| compound | space group | system | lab value | theory | electron affinity [eV] |
|---|---|---|---|---|---|
| TiO2-II | - | (001) surface plane, 9.8 Å film | TiO2 (phase not stated): electron affinity 3.9 eV | LDA+U | 4.25 |
| rhombohedral KO3Br | R3m, #160 | (11-20) surface plane, 17.8 Å film | - | PBEsol+D3 | 2.50 |